compound & symmetry & case & theory & remark & result \\
\hline
cubic Y2O3 & Ia-3 & Fe on Y's site, on the Y site with 6 O neighbours at a mean 2.28 Å, net spin 3 μB at charge +2 and 4 μB at charge +1 & DD-r2SCAN & - & charge-state transition level (2+/+) referenced to the VBM 0.97 eV; charge-state transition level (2+/+) under the CBM 5.85 eV \\
amorphous GeSe with one added W atom & - & energetically preferred site of each cell, arithmetic mean over cells & HSE06 on r2SCAN geometries & not checked against measurements; a learned potential made the glass & charge-state transition level (3+/+) referenced to the VBM 0.34 eV; charge-state transition level (+/0) referenced to the VBM 0.57 eV \\